Calculated properties

When BeMnTe2 [I-42d] is calculated with GGA-PBEsol, the formation energy is -0.14 eV per atom.